RPBE//rev-vdW-DF2 gives EtCpH(ads) on Ir(100) (EtCpH: 1-ethylcyclopentadiene) (remark: the same calculation in rev-vdW-DF2 missed its lab check on binding energies) an adsorption free energy in the harmonic approximation at 200 °C and 10 Pa of 0.18 eV, an adsorption free energy in the harmonic approximation at 300 °C and 10 Pa of 0.49 eV and an adsorption free energy in the harmonic approximation at 400 °C and 10 Pa of 0.79 eV.

ωB97M-V//ωB97X-D3(BJ) predicts that the gas-phase dissociative ionization e⁻ + MnCp(CO)(PF3) → Mn(CO)(PF3) + Cp⁺ + 2 e⁻ (remark: not checked against measurements; a ground state's spin is unsure) has a thermochemical reaction threshold ΔE(0 K) of 12.28 eV.

HSE06 gives a vacancy on a Si site near the interface of pseudomorphic Si on Si0.75Ge0.25(001) (7.4 Å into Si from interface 1, 4-fold Si-coordinated site) (remark: one site in one model; this method missed its lab check) a Hubbard U of the defect level, U_eff, with q = +1 as the middle charge state of 0.08 eV, a Hubbard U of the defect level, U_eff, with q = 0 as the middle charge state of 0.58 eV and a Hubbard U of the defect level, U_eff, with q = -1 as the middle charge state of 0.24 eV.

r2SCAN+rVV10 predicts that the band of the bend of CH bonded to two C and Ru (the 6th highest in wavenumber of 7 such; one mode per cell) at the reacting site after the step Ru(chd)(CO)3 → Ru(chd)(CO)2* + CO (chd = 1,3-cyclohexadiene) on hydroxylated α-Al2O3(0001), with 15.3 bridging OH per nm² (1.4 nm² cell) (remark: the product may have lower forms) has a weight of the assigned motion in the band of 44 %.